Computed values

At the r2SCAN+U level, Fe2Cr2O3F6 in R-3c shows a net spin moment of 0.00 Bohr magnetons per atom. According to r2SCAN meta-GGA, hexagonal V$_{3}$Mn$_{3}$BeSi$_{2}$ in P$\bar{6}$2m has a net spin moment of 0.00 Bohr magnetons per atom.